ordered Cd0.125Zn0.875O in P3m1 was studied in HSE06, where its formation energy per atom equals -1.46 eV per atom.

Within LDA, TaNb2Au in Cmmm is found to have a formation energy per atom of -0.12 eV per atom.

Within r2SCAN+rVV10, Zn2In2S5 in P6_3mc is found to have a formation energy per atom of -0.78 eV per atom.

YCu3Se3 in R-3 was studied in HSE06, where its formation energy per atom equals -0.96 eV per atom.

BaCo2Si2O7 in C2/c was studied in r2SCAN+U, where its formation energy per atom equals -2.61 eV per atom.

Within r2SCAN, MgAlO(BO3) in Ccc2 is found to have a formation energy per atom of -2.93 eV per atom.

TlScCr2O8 in C2/m was studied in r2SCAN+U, where its formation energy per atom equals -2.11 eV per atom.

Mg4NiBi in C2/c was studied in r2SCAN, where its formation energy per atom equals -0.15 eV per atom.

Within r2SCAN, HfRhPd4 in Cmmm is found to have a formation energy per atom of -0.59 eV per atom.

LaNi2Si in R-3m was studied in r2SCAN, where its formation energy per atom equals -0.66 eV per atom.

KNiIO6 in P312 was studied in r2SCAN+U, where its formation energy per atom equals -0.87 eV per atom.

Within PBEsol, Cu2TiTe3 in C2/m is found to have a formation energy per atom of -0.41 eV per atom.

Within r2SCAN+rVV10, Al4Se3S2 in C2/m is found to have a formation energy per atom of -0.82 eV per atom.

PrAlGeH in P4/nmm was studied in r2SCAN, where its formation energy per atom equals -0.57 eV per atom.

Zn5Al2S8 in I-4m2 was studied in r2SCAN+rVV10, where its formation energy per atom equals -1.05 eV per atom.

Within r2SCAN, Rb4TiO4 in P-1 is found to have a formation energy per atom of -2.21 eV per atom.

Within r2SCAN, Sc5Zn2Sb in Cmcm is found to have a formation energy per atom of -0.50 eV per atom.

monoclinic TaS3 in P21/m was studied in r2SCAN+rVV10, where its formation energy per atom equals -0.96 eV per atom.

Within r2SCAN, CaPtGa4 in Cmcm is found to have a formation energy per atom of -0.62 eV per atom.

LiGaMo2O8 in P-1 was studied in r2SCAN, where its formation energy per atom equals -2.15 eV per atom.

LiMo2O4 in Imma was studied in r2SCAN+U, where its formation energy per atom equals -2.02 eV per atom.

Within r2SCAN, LiSc2Ir in Fm-3m is found to have a formation energy per atom of -0.70 eV per atom.

Within r2SCAN+rVV10, YIn2Se4 in R-3m is found to have a formation energy per atom of -1.10 eV per atom.

Within r2SCAN+rVV10, MgZn2As2 in P-3m1 is found to have a formation energy per atom of -0.43 eV per atom.